compound & space group & system & functional & remark & result \\
\hline
Zr4CoIrPt2Cu4Al4 & I-42m & - & DFT-HSE06 & - & electronic density of states near the Fermi level (within about 0.4 eV) 0.426 states/eV per atom \\
La6YSe8 & I4/mmm & neutral La vacancy, 30-atom cell & OFR2 & - & electronic density of states near the Fermi level (within about 0.4 eV) 0.457 states/eV per atom \\
TaCo$_{2}$Cu & P4/mmm & neutral tantalum on the cobalt site, 32-atom cell & HISS & - & electronic density of states near the Fermi level (within about 0.4 eV) 0.241 states/eV per atom \\
In8N3As5 & I-4m2 & S substituting for As (site 2 of 2), 1 in 10 & DFT-HSE06 & - & electronic density of states near the Fermi level (within about 0.4 eV) 0.075 states/eV per atom \\
ScHfZr6 & P-6m2 & neutral Zr vacancy (site 2 of 2), 24-atom cell & DFT (LDA) & - & electronic density of states near the Fermi level (within about 0.4 eV) 1.166 states/eV per atom \\
post-perovskite CaRuO$_{3}$ & - & substitutional indium impurity at the ruthenium site, 1 in 6 & DFT-HSE06 & - & electronic density of states near the Fermi level (within about 0.4 eV) 0.258 states/eV per atom \\
TiAl$_{3}$N$_{4}$ & I4/mmm & - & HISS & - & electronic density of states near the Fermi level (within about 0.4 eV) 0.221 states/eV per atom \\
Cu$_{2}$ZnSnO$_{4}$ & Pmm2 & substitutional magnesium impurity at the copper site (site 1 of 2), 1 in 8 & r2SCAN+D3(BJ)-ATM & doubtful: the cells may differ in a second way, such as a distortion that only some of them made, so their differences needn't come from the stated change & electronic density of states near the Fermi level (within about 0.4 eV) 0.101 states/eV per atom \\
YbPdTl & P31m & Zr substituting for Yb, 1 in 9 & SOGGA & doubtful & electronic density of states near the Fermi level (within about 0.4 eV) 0.486 states/eV per atom \\
Pd2Te3 & R-3m & neutral Te vacancy (6-fold site), 35-atom cell & DFT-PBEsol & - & electronic density of states near the Fermi level (within about 0.4 eV) 0.548 states/eV per atom \\
BaPd$_{5}$Ga$_{2}$ & Immm & substitutional gold impurity at the palladium site (9-fold site), 1 in 20 & DFT-r2SCAN & - & electronic density of states near the Fermi level (within about 0.4 eV) 0.330 states/eV per atom \\
ordered Au$_{4}$AgIn$_{0.5}$Ga$_{0.5}$ & C2/m & - & DFT-HSE06 & - & electronic density of states near the Fermi level (within about 0.4 eV) 0.244 states/eV per atom; ΔH$_{mix}$ relative to Au$_{4}$AgGa (Cmmm) and Au$_{4}$AgIn (Cmmm) 2.010 meV per atom \\